Calculated properties

r2SCAN meta-GGA predicts that LaAg<sub>2</sub>Zn<sub>4</sub> (I4/mmm) (remark: metallic, and in good metals electrons carry most of the heat) has an electronic thermal conductivity κ<sub>e</sub> at room temperature estimated using the Wiedemann-Franz law of 35 W/mK, a K/μ of 2.75, a compressional wave velocity of 3.94 km s⁻¹, a v<sub>t</sub> of 1.95 km s⁻¹, a Debye velocity of 2.19 km s⁻¹, a characteristic Debye temperature Θ of 248 K and a minimal lattice thermal conductivity (k<sub>min</sub>) of 0.63 W/mK.
r2SCAN meta-GGA gives CaLaMgGa (F-43m) (remark: metallic, and in good metals electrons carry most of the heat) an electronic thermal conductivity κ<sub>e</sub> at room temperature estimated using the Wiedemann-Franz law of 23 W/mK, a K/μ of 1.53, a compressional wave velocity of 4.28 km s⁻¹, a v<sub>t</sub> of 2.53 km s⁻¹, a Debye velocity of 2.80 km s⁻¹, a characteristic Debye temperature Θ of 275 K and a minimal lattice thermal conductivity (k<sub>min</sub>) of 0.57 W/mK.
r2SCAN meta-GGA gives ScW2Al4 (I4/mmm) (remark: metallic, and in good metals electrons carry most of the heat) an electronic thermal conductivity κ<sub>e</sub> at room temperature estimated using the Wiedemann-Franz law of 40 W/mK, a K/μ of 1.55, a compressional wave velocity of 6.23 km s⁻¹, a v<sub>t</sub> of 3.67 km s⁻¹, a Debye velocity of 4.06 km s⁻¹, a characteristic Debye temperature Θ of 476 K and a minimal lattice thermal conductivity (k<sub>min</sub>) of 1.2 W/mK.
r2SCAN meta-GGA predicts that Ir<sub>3</sub>Cu (R-3m) (remark: metallic, and in good metals electrons carry most of the heat) has an electronic thermal conductivity κ<sub>e</sub> at room temperature estimated using the Wiedemann-Franz law of 110 W/mK, a K/μ of 1.87, a compressional wave velocity of 5.24 km s⁻¹, a v<sub>t</sub> of 2.93 km s⁻¹, a Debye velocity of 3.26 km s⁻¹, a characteristic Debye temperature Θ of 406 K and a minimal lattice thermal conductivity (k<sub>min</sub>) of 1.1 W/mK.
r2SCAN meta-GGA predicts that BaSrPd<sub>2</sub>Zn<sub>2</sub> (P-3m1) (remark: metallic, and in good metals electrons carry most of the heat) has an electronic thermal conductivity κ<sub>e</sub> at room temperature estimated using the Wiedemann-Franz law of 47 W/mK, a K/μ of 2.59, a compressional wave velocity of 3.52 km s⁻¹, a v<sub>t</sub> of 1.78 km s⁻¹, a Debye velocity of 2.00 km s⁻¹, a characteristic Debye temperature Θ of 203 K and a minimal lattice thermal conductivity (k<sub>min</sub>) of 0.46 W/mK.
r2SCAN meta-GGA predicts that ZrIn3 (I4/mmm) (remark: metallic, and in good metals electrons carry most of the heat) has an electronic thermal conductivity κ<sub>e</sub> at room temperature estimated using the Wiedemann-Franz law of 52 W/mK, a K/μ of 1.58, a compressional wave velocity of 4.42 km s⁻¹, a v<sub>t</sub> of 2.59 km s⁻¹, a Debye velocity of 2.87 km s⁻¹, a characteristic Debye temperature Θ of 303 K and a minimal lattice thermal conductivity (k<sub>min</sub>) of 0.67 W/mK.
r2SCAN meta-GGA gives tetragonal DyRu4B4 (I41/acd, no. 142) (remark: metallic, and in good metals electrons carry most of the heat) an electronic thermal conductivity at room temperature from the Wiedemann–Franz law (PBEsol) of 5.0 W/mK, a K/μ of 2.24, a compressional wave velocity of 6.51 km s⁻¹, a v<sub>t</sub> of 3.44 km s⁻¹, a Debye velocity of 3.85 km s⁻¹, a characteristic Debye temperature Θ of 507 K and a minimal lattice thermal conductivity (k<sub>min</sub>) of 1.5 W/mK.
r2SCAN meta-GGA gives La<sub>6</sub>Ni<sub>6</sub>P<sub>17</sub> (I-43m) (remark: metallic, and in good metals electrons carry most of the heat) an electronic thermal conductivity κ<sub>e</sub> at room temperature estimated using the Wiedemann-Franz law of 8.0 W/mK, a K/μ of 1.65, a compressional wave velocity of 5.98 km s⁻¹, a v<sub>t</sub> of 3.46 km s⁻¹, a Debye velocity of 3.84 km s⁻¹, a characteristic Debye temperature Θ of 434 K and a minimal lattice thermal conductivity (k<sub>min</sub>) of 1.0 W/mK. In the lab, La6Ni6P17 (I-43m) shows a Debye temperature of 380 K (polycrystal, calorimetric, adiabatic calorimetry).
r2SCAN meta-GGA predicts that Sc<sub>2</sub>MgRh<sub>4</sub>In (P4/mmm) (remark: metallic, and in good metals electrons carry most of the heat) has an electronic thermal conductivity κ<sub>e</sub> at room temperature estimated using the Wiedemann-Franz law of 95 W/mK, a K/μ of 2.09, a compressional wave velocity of 5.47 km s⁻¹, a v<sub>t</sub> of 2.96 km s⁻¹, a Debye velocity of 3.30 km s⁻¹, a characteristic Debye temperature Θ of 390 K and a minimal lattice thermal conductivity (k<sub>min</sub>) of 1.0 W/mK.
r2SCAN meta-GGA predicts that NbMnCo<sub>4</sub> (F-43m) (remark: metallic, and in good metals electrons carry most of the heat) has an electronic thermal conductivity at room temperature from the Wiedemann–Franz law (PBEsol) of 19 W/mK, a K/μ of 2.48, a compressional wave velocity of 5.80 km s⁻¹, a v<sub>t</sub> of 2.97 km s⁻¹, a Debye velocity of 3.33 km s⁻¹, a characteristic Debye temperature Θ of 428 K and a minimal lattice thermal conductivity (k<sub>min</sub>) of 1.2 W/mK.
r2SCAN meta-GGA predicts that Y2Ir6B (Fm-3m) (remark: metallic, and in good metals electrons carry most of the heat) has an electronic thermal conductivity at room temperature from the Wiedemann–Franz law (PBEsol) of 90 W/mK, a K/μ of 1.95, a compressional wave velocity of 4.99 km s⁻¹, a v<sub>t</sub> of 2.76 km s⁻¹, a Debye velocity of 3.07 km s⁻¹, a characteristic Debye temperature Θ of 368 K and a minimal lattice thermal conductivity (k<sub>min</sub>) of 0.95 W/mK.
r2SCAN meta-GGA predicts that Ni2B (I4/mcm) (remark: metallic, and in good metals electrons carry most of the heat) has an electronic thermal conductivity κ<sub>e</sub> at room temperature estimated using the Wiedemann-Franz law of 90 W/mK, a K/μ of 2.44, a compressional wave velocity of 7.18 km s⁻¹, a v<sub>t</sub> of 3.70 km s⁻¹, a Debye velocity of 4.14 km s⁻¹, a characteristic Debye temperature Θ of 603 K and a minimal lattice thermal conductivity (k<sub>min</sub>) of 1.9 W/mK.
r2SCAN meta-GGA predicts that Sc<sub>3</sub>GeS<sub>2</sub> (P-3m1) (remark: metallic, and in good metals electrons carry most of the heat) has an electronic thermal conductivity κ<sub>e</sub> at room temperature estimated using the Wiedemann-Franz law of 20 W/mK, a K/μ of 1.51, a compressional wave velocity of 6.51 km s⁻¹, a v<sub>t</sub> of 3.86 km s⁻¹, a Debye velocity of 4.28 km s⁻¹, a characteristic Debye temperature Θ of 478 K and a minimal lattice thermal conductivity (k<sub>min</sub>) of 1.1 W/mK.
r2SCAN meta-GGA predicts that Zr<sub>3</sub>Si<sub>2</sub> (P4/mbm) (remark: metallic, and in good metals electrons carry most of the heat) has an electronic thermal conductivity κ<sub>e</sub> at room temperature estimated using the Wiedemann-Franz law of 21 W/mK, a K/μ of 1.45, a compressional wave velocity of 6.72 km s⁻¹, a v<sub>t</sub> of 4.02 km s⁻¹, a Debye velocity of 4.45 km s⁻¹, a characteristic Debye temperature Θ of 499 K and a minimal lattice thermal conductivity (k<sub>min</sub>) of 1.2 W/mK.
r2SCAN meta-GGA gives VGaAl<sub>2</sub> (I4/mmm) (remark: metallic, and in good metals electrons carry most of the heat) an electronic thermal conductivity κ<sub>e</sub> at room temperature estimated using the Wiedemann-Franz law of 38 W/mK, a K/μ of 1.25, a compressional wave velocity of 7.38 km s⁻¹, a v<sub>t</sub> of 4.59 km s⁻¹, a Debye velocity of 5.06 km s⁻¹, a characteristic Debye temperature Θ of 619 K and a minimal lattice thermal conductivity (k<sub>min</sub>) of 1.6 W/mK.
r2SCAN meta-GGA predicts that Rh2ZnGe (Fm-3m) (remark: metallic, and in good metals electrons carry most of the heat) has an electronic thermal conductivity κ<sub>e</sub> at room temperature estimated using the Wiedemann-Franz law of 50 W/mK, a K/μ of 3.13, a compressional wave velocity of 5.29 km s⁻¹, a v<sub>t</sub> of 2.50 km s⁻¹, a Debye velocity of 2.82 km s⁻¹, a characteristic Debye temperature Θ of 353 K and a minimal lattice thermal conductivity (k<sub>min</sub>) of 1.0 W/mK.
r2SCAN meta-GGA predicts that Ba<sub>2</sub>SrMg (P4/mmm) (remark: metallic, and in good metals electrons carry most of the heat) has an electronic thermal conductivity κ<sub>e</sub> at room temperature estimated using the Wiedemann-Franz law of 12 W/mK, a K/μ of 1.49, a compressional wave velocity of 2.75 km s⁻¹, a v<sub>t</sub> of 1.64 km s⁻¹, a Debye velocity of 1.81 km s⁻¹, a characteristic Debye temperature Θ of 144 K and a minimal lattice thermal conductivity (k<sub>min</sub>) of 0.24 W/mK.
r2SCAN meta-GGA gives Ta<sub>3</sub>WMo<sub>2</sub> (P4/mmm) (remark: metallic, and in good metals electrons carry most of the heat) an electronic thermal conductivity κ<sub>e</sub> at room temperature estimated using the Wiedemann-Franz law of 120 W/mK, a K/μ of 3.21, a compressional wave velocity of 4.78 km s⁻¹, a v<sub>t</sub> of 2.24 km s⁻¹, a Debye velocity of 2.52 km s⁻¹, a characteristic Debye temperature Θ of 294 K and a minimal lattice thermal conductivity (k<sub>min</sub>) of 0.79 W/mK.
r2SCAN meta-GGA gives YNi<sub>4</sub>Al (Cmmm) (remark: metallic, and in good metals electrons carry most of the heat) an electronic thermal conductivity κ<sub>e</sub> at room temperature estimated using the Wiedemann-Franz law of 56 W/mK, a K/μ of 2.08, a compressional wave velocity of 5.96 km s⁻¹, a v<sub>t</sub> of 3.23 km s⁻¹, a Debye velocity of 3.60 km s⁻¹, a characteristic Debye temperature Θ of 447 K and a minimal lattice thermal conductivity (k<sub>min</sub>) of 1.2 W/mK. In experiments on YNi4Al (Haucke compound, P6/mmm), the Debye temperature is 449.4 K (polycrystal, calorimetric, low-temperature calorimetry).
r2SCAN meta-GGA gives Ni3Sn-type Sc<sub>3</sub>In (remark: metallic, and in good metals electrons carry most of the heat) an electronic thermal conductivity at room temperature from the Wiedemann–Franz law (PBEsol) of 15 W/mK, a K/μ of 1.58, a compressional wave velocity of 5.27 km s⁻¹, a v<sub>t</sub> of 3.09 km s⁻¹, a Debye velocity of 3.42 km s⁻¹, a characteristic Debye temperature Θ of 358 K and a minimal lattice thermal conductivity (k<sub>min</sub>) of 0.78 W/mK. In experiments on it, the Debye temperature is 343 K (from elastic constants, sound velocity).
r2SCAN meta-GGA gives ScMgInAl (Pmmm) (remark: metallic, and in good metals electrons carry most of the heat) an electronic thermal conductivity κ<sub>e</sub> at room temperature estimated using the Wiedemann-Franz law of 90 W/mK, a K/μ of 1.26, a compressional wave velocity of 5.76 km s⁻¹, a v<sub>t</sub> of 3.58 km s⁻¹, a Debye velocity of 3.95 km s⁻¹, a characteristic Debye temperature Θ of 432 K and a minimal lattice thermal conductivity (k<sub>min</sub>) of 0.97 W/mK.
r2SCAN meta-GGA predicts that Y3AgAl3Ge2 (P-62m) (remark: metallic, and in good metals electrons carry most of the heat) has an electronic thermal conductivity κ<sub>e</sub> at room temperature estimated using the Wiedemann-Franz law of 13 W/mK, a K/μ of 1.78, a compressional wave velocity of 5.28 km s⁻¹, a v<sub>t</sub> of 2.99 km s⁻¹, a Debye velocity of 3.33 km s⁻¹, a characteristic Debye temperature Θ of 363 K and a minimal lattice thermal conductivity (k<sub>min</sub>) of 0.84 W/mK.
r2SCAN meta-GGA predicts that IrSi<sub>2</sub> (Fm-3m) (remark: metallic, and in good metals electrons carry most of the heat) has an electronic thermal conductivity κ<sub>e</sub> at room temperature estimated using the Wiedemann-Franz law of 44 W/mK, a K/μ of 7.07, a compressional wave velocity of 5.15 km s⁻¹, a v<sub>t</sub> of 1.78 km s⁻¹, a Debye velocity of 2.02 km s⁻¹, a characteristic Debye temperature Θ of 242 K and a minimal lattice thermal conductivity (k<sub>min</sub>) of 0.79 W/mK.
r2SCAN meta-GGA gives SrCa<sub>2</sub>Zn<sub>2</sub>Ga<sub>2</sub> (R-3m) (remark: metallic, and in good metals electrons carry most of the heat) an electronic thermal conductivity κ<sub>e</sub> at room temperature estimated using the Wiedemann-Franz law of 17 W/mK, a K/μ of 1.32, a compressional wave velocity of 4.11 km s⁻¹, a v<sub>t</sub> of 2.52 km s⁻¹, a Debye velocity of 2.79 km s⁻¹, a characteristic Debye temperature Θ of 282 K and a minimal lattice thermal conductivity (k<sub>min</sub>) of 0.59 W/mK.